First-principles data

We ran rev-vdW-DF2 on CH$_{2}$C(C)CH$_{2}$* → CH$_{2}$C(C)CH* + H*, Al/Cu-terminated η2-CuAl(001), axes b < c < a and found that its transition-state C–H bond length for the bond being broken is 1.87 Å, its ν$_{imag}$ of the transition state (magnitude, slab frozen) is 808 cm⁻¹, its q$_{ads}$(TS), net Bader charge is -2.88 e and its zero-point energy correction to the forward activation energy is -0.21 eV.

We ran PBEsol on HSE06 geometries on a Br-on-O substitution in β-Ga$_{2}$O$_{3}$ (charge +2, spin 1/2, on the O site with 3 Ga at a mean 1.91 Å, about C1 symmetry, nucleus: Ga with 4 O at 1.80 to 1.93 Å, 1.93 Å from the atom with the most spin) (remark: this charge is never the stable one; the isotropic part lacks core polarization) and found that its isotropic hyperfine parameter a(⁶⁹Ga) is -41.8 MHz and its anisotropic part (A∥ − a$_{iso}$)/2 of the ⁶⁹Ga hyperfine interaction is -1.10 MHz.

We ran r²SCAN on H at an interstitial site near the interface of nitrided SiO$_{2}$ on 4H-SiC(11$\bar{2}$0) (within amorphous SiO$_{2}$, 1.4 Å off interface 1, attached to 1 N in charge state q = +1, to 1 Si in charge state q = -1) (remark: one site in one model; shallow levels aren't counted; its depth differs with its charge) and found that its lowest-formation-energy charge state with the Fermi level at the valence band edge of 4H-SiC is 1 e and its stable defect charge in the n-type limit (E$_{F}$ = E$_{CBM}$) of 4H-SiC is -1 e.

When an O atom (bonded to 2 Ga at 1.81 to 1.82 Å) in amorphous oxide with a metal composition of In:Ga:Zn = 1:3:2 (sample 8, generated by quenching, no defect introduced) is calculated with r2SCAN with semicore states (remark: such values missed their lab check; a learned potential made the glass), the oxygen-17 quadrupolar coupling C_Q is -4.75 MHz.

When C on Si's site next to Pt on Si's site in diamond cubic Si in Fd-3m (net spin 0 μB at charge 0 and 1 μB at charge -1) is calculated with HSE (remark: from an extrapolated curve; such barriers missed their lab check, and real ones can be far lower), the classical electron capture barrier at charge 0 from the configuration coordinate diagram is 0.02 eV.

We ran r²SCAN on an O atom (bonded to 4 In; 2.87 Å from the defect) at an O vacancy holding two H (charge +2; as one H on metal and a hydroxyl; the missing O was bonded to 1 In and 2 Zn; nearest metals Zn at 1.7 Å, In at 2.1 Å, Zn at 2.5 Å, In at 3.4 Å and In at 3.5 Å) in amorphous In-Zn oxide (In:Zn = 2:1) (remark: not checked against measurements; a learned potential made the glass; without the cell's charged background, about 0.2 eV higher per unit of positive charge; with the core hole its sign may differ) and found that its initial-state contribution to the O 1s binding energy shift from the average over O atoms in the defect-free film is 0.44 eV and its O 1s binding energy shift without final-state effects, relative to the same atom in the absence of the defect is 0.21 eV.

When the reaction O-H* + O-SiMe2(NMe2)* → (O)2SiMe2* + HNMe2 (later ligand exchange; following O-H* + SiMe2(NMe2)2 → O-SiMe2(NMe2)* + HNMe2; the grafted Si is bonded to one O of the surface) on amorphous InGaZnO$_{4}$ with 6.9 OH/nm² (periodic surface cell, 1.16 nm²) is calculated with rev-vdW-DF2//r2SCAN+rVV10 (remark: r2SCAN+rVV10 missed its lab check on barriers; a higher saddle may lie on the way; may be largely strain; one patch of a glass that a learned potential made; other bonds change too; the path ends above the lowest product, and the step's own rise may be far lower; the saddle covers only part of the step), the maximum uphill energy along the full pathway through desorption, from any state to any later one is 1.08 eV.

When a C atom (in C3H9Si; bonded to 3 H and Si; one of 3 alike) of reacted SiMe3Cl (split into C3H9Si (on F) and Cl (on Zn)) on fluorinated wurtzite ZnO(10-10), with 11.9 F per nm² (coverage 0.75 per nm²) is calculated with r2SCAN+rVV10 (remark: the surface is metastable, as it has a lower form; other products may be lower), the internuclear distance of the carbon-hydrogen bond is 1.09 Å, the internuclear distance of the carbon-silicon bond is 1.85 Å and the height h above the top non-H atom of the adsorbate-free slab is 2.4 Å.

When a selenium vacancy with an added hydrogen atom near the interface of amorphous HfO$_{2}$ on monolayer WSe$_{2}$ (1.6 Å from interface 1 in monolayer WSe$_{2}$) is calculated with HSE06+D3(BJ) (remark: one site in one model; its depth differs with its charge), the length of the shortest bond formed by the H atom, with Hf, charge state -3 is 1.859 Å and the partial charge of the hydrogen atom from intrinsic atomic orbitals, charge state -3 is -0.36 e.

We ran RPBE on rescaled rev-vdW-DF2 geometries on one Zn atom filling a single Ti vacancy 0.2 Å beneath the Si/Ti-terminated (0001) facet of Ti$_{5}$Si$_{3}$ (remark: the same calculation in rev-vdW-DF2 missed its lab check on pure metals) and found that its substitution energy of Zn for Ti relative to bulk Zn and bulk Ti is 0.47 eV and its ΔE$_{seg}$ (this site minus the equivalent site at 5.1 Å depth) is -1.24 eV.

When cleavage of the bond between Al and N(CH$_{3}$)$_{2}$ in CpAl(N(CH$_{3}$)$_{2}$)2* yielding CpAl(N(CH$_{3}$)$_{2}$)* + N(CH$_{3}$)$_{2}$* on the Al/Co-terminated CoAl(110) slab is calculated with harmonic transition-state theory on optB88-vdW//rev-vdW-DF2 (remark: the same calculation in rev-vdW-DF2 missed its lab check on barriers; an adsorbate's ring lies on the surface, and has nearly left its metal), the base-10 logarithm of the per-site reverse rate constant in s⁻¹ at 300 °C and unit coverages is 6.7.

We ran r2SCAN+rVV10//rev-vdW-DF2 on the decomposition of adsorbed SiH$_{3}$I to adsorbed SiH$_{2}$I and adsorbed H on silicon-terminated HfSi(210) (indexed with b < c < a) (remark: not checked against measurements) and found that its reaction energy relative to isolated adsorbed species, without coadsorbate interactions is 0.12 eV.

We ran r²SCAN on a pair made of a vacancy on the O sublattice and a Ca-on-Hf substitution in monoclinic HfO$_{2}$ (O site in a shell of 3 Hf, mean radius 2.08 Å, charge states +2 and +1 with net moments of 0 μB and 1 μB respectively, the +1 state being metastable) (remark: one charge is never the lowest (negative U); the carrier changes its orbital on the way; one vibration describes it poorly; the host also self-traps holes; from an extrapolated curve; such barriers missed their lab check, and real ones can be far lower) and found that its non-radiative hole-capture barrier by Marcus theory, starting from charge state +1 is 0.77 eV.

We ran HSE06 on r2SCAN+rVV10 geometries on polar orthorhombic (Pca21) HfO2 with Sc on 6.25% of the cation sites and compensating vacancies on 1.56% of the O sites (clamped to the polar phase's (111) plane at 0% biaxial strain, in its own lowest orientation, one quasi-random Hf30Sc2O63 cell) (remark: not checked against measurements) and found that its highest occupied energy level vs. that of the ferroelectric Pca2_1 film, aligned on the anions is 0.00 eV and its E$_{CBM}$ − E$_{CBM}$(polar Pca21 film), aligned at the anions is 0.01 eV.

We ran HSE06+rVV10 on r2SCAN+rVV10 geometries on single Cd atom on freestanding pristine monolayer 1T-PtS$_{2}$ (landing site, 48 atoms in the sheet supercell) and found that its absolute HOMO level on the vacuum scale, atom side is -5.56 eV and its lowest unoccupied molecular orbital (LUMO) energy with respect to the vacuum on the atom's side of the sheet is -4.05 eV.

We ran ωB97M-V//ωB97X-D3(BJ) on the gas-phase dissociation W(C2Me2)(CO)5⁺ → W(CO)5 + MeC≡CMe⁺ (C2Me2: 2-butyne) (remark: not checked against measurements) and found that its dissociation energy D_0 is 3.74 eV.